crystal  space group  case  method  remark  θ_D^el [K]  experimental value
InAlAs2  P3m1  -  PBEsol+D3(BJ)  -  289.7  -
Al4P2AsSb  Cm  using the Ga4P2AsSb cell parameters  DFT (PBEsol)  -  399.0  -
Sn2GeSi  P-4m2  -  DFT (LDA)  -  304.7  -
Ca2ZrTiO6  P4mm  -  rigid-ion Morse (force field)  doubtful: it relaxed to a cell whose proportions differ from the given one's by over 8%  635.9  -
YInN2  R-3m  -  DFT (PBE)  -  457.8  -
MgScSe2I  P2/m  -  DFT (PBEsol)  -  191.5  -
CaSeO4  Cmcm  -  DFT (PBEsol)  -  377.4  -
CoSb2  Pa-3  -  MACE-MPA-0 (machine-learned potential)  -  261.5  -
Al3P2As  Cm  -  MACE-MPA-0 (machine-learned potential)  -  449.1  -
Ga3AlP4  P-4m2  -  DFT (LDA)  -  463.6  -
MgSiO3  C2/m  -  DFT (PBEsol)  -  696.5  MgSiO3 (enstatite, Pbca): Debye temperature = 731 K (from elastic constants, from room-temperature mean sound velocity)
CdCuO2  P4/mmm  -  DFT (PBEsol)  -  341.4  -
NiZnO2  P1  -  rigid-ion Morse (force field)  doubtful: it relaxed to a cell whose proportions differ from the given one's by over 8%  434.9  -
Hg2SSe  R-3m  -  DFT (PBE)  -  158.7  -
SiSn  Imm2  -  GFN1-xTB (tight binding)  -  229.0  -
MgTiGeO5  Amm2  -  DFT (PBEsol)  -  630.1  -
YGaN2  R-3m  -  DFT (PBEsol)  -  392.4  -
Co  Fm-3m  -  DFT (PBE)  -  497.2  Debye temperature = 410 K (cubic)
TlCl  Cmcm  -  PET-MAD-S 1.6 (machine-learned potential)  -  111.1  TlCl (CsCl type, Pm-3m): Debye temperature = 125.6 K (300 K, from elastic constants, Hill average from single-crystal constants)
In  I4/mmm  -  PBE+D3  -  96.83  Debye temperature = 109 K (tetragonal)
BaMgS2  R-3m  -  DFT (PBE)  -  282.6  -
AlGaN2  P3m1  -  DFT (PBE)  -  727.1  -
GaAlP2  P3m1  -  DFT (PBE)  -  467.9  -
Mg2Zn2S3Se  P3m1  -  DFT (r2SCAN)  -  329.3  -